Calculated properties

- rutile TiO$_2$ codoped with 2 Zn_Ti and 4 Ta_Ti per 12 f.u., lowest arrangement found, stress-free, space group Cmmm, the ideal rutile cell's axes a ≤ b: PBEsol on r²SCAN+rVV10 geometries (remark: not checked against measurements) average titanium Born charge along a 5.86 e, avg. Ti Born effective charge (BEC, bb component) 5.86 e, average Born effective charge of Ti along the c axis 7.20 e, average tantalum Born charge along a 7.85 e, avg. Ta Born effective charge (BEC, bb component) 7.85 e, average Born effective charge of Ta along the c axis 7.27 e